Pd$_2$In$_3$ in P$\bar{3}$m1, Pd 3d5/2 photoelectron line / HSE06 / binding energy relative to the Fermi level 334.43 eV
SrMgSn in Pnma, Sn 3d core level, reference: white tin, in space group 141 / r2SCAN / binding energy relative to the Fermi level 484.61 eV / chemical shift of the core level -0.29 eV / initial-state BE shift -0.68 eV / final-state screening contribution to the chemical shift 0.39 eV